compound; symmetry; system; method; remark; result
W3NbS4Te4; Pm; -2.4% biaxial strain in the (010) plane; r2SCAN+D3(BJ); -; "density of states within about 0.4 eV of the Fermi level 0.305 states/eV per atom; energy relative to the unstrained cell 8.893 meV/atom; mean in-plane stress, positive in tension -2.755 GPa"
Hf2ZrNbO8; No. 25; +2.4% [001] uniaxial strain, lateral dimensions fixed; PBE; doubtful; density of states within about 0.4 eV of the Fermi level 0.260 states/eV per atom
SbBN2; No. 156; -; PBE+D2; -; density of states within about 0.4 eV of the Fermi level 0.189 states/eV per atom
Pb3ZrPtSe7; I4mm; -; PBEsol; -; density of states within about 0.4 eV of the Fermi level 0.337 states/eV per atom
Nb8Ni2SiSb; No. 89; -; PBEsol; -; density of states within about 0.4 eV of the Fermi level 0.880 states/eV per atom
W2GeSi3; C2/m; +0.5% uniaxial strain along [100]; RPBE; -; density of states within about 0.4 eV of the Fermi level 0.162 states/eV per atom
IrRh; No. 47; -; RPBE; -; density of states within about 0.4 eV of the Fermi level 1.240 states/eV per atom
Ti2Ni2GeSi; P21/m; +0.5% biaxial strain in the (010) plane; SCAN; doubtful: the average over energy may be far from the value at the Fermi level itself, and can even change the other way; density of states within about 0.4 eV of the Fermi level 0.485 states/eV per atom